DFT results

| Crystal | System | Functional | Remark | Result |
|---|---|---|---|---|
| (100)-oriented Si slab with a 2×1 reconstruction and every dimer atom singly terminated by F | one impact of a neutral 50 eV Ar atom, incident at 75° from the normal, on a line that passes 0.63 Å from F 1.5 Å above the top and 1.83 Å from F 1.5 Å above the top, slab at 0 K | r²SCAN molecular dynamics | one trajectory, not a mean | greatest depth of the Ar (below the host's highest atom, negative above it) -2.50 Å; closest approach of the projectile to any F atom 1.41 Å; closest approach of the projectile to any Si atom 2.69 Å; greatest recoil energy of any of the slab's Si atoms 9.49 eV; greatest recoil energy of any of the slab's F atoms 20.49 eV |
| rearranged form of amorphous Si3N4 with NH2 and NH | one impact of a neutral 50 eV Ar atom, incident at 55° from the normal, on a line that passes 1.34 Å from H 2.4 Å below the top and 1.36 Å from N 3.0 Å below the top, slab at 0 K | r²SCAN molecular dynamics | one trajectory, not a mean; a learned potential made the glass | greatest depth of the Ar (below the host's highest atom, negative above it) 1.95 Å; closest approach of the projectile to any H atom 1.72 Å; closest approach of the projectile to any N atom 1.73 Å; closest approach of the projectile to any Si atom 1.62 Å; greatest recoil energy of any of the slab's Si atoms 3.28 eV; greatest recoil energy of any of the slab's N atoms 7.53 eV |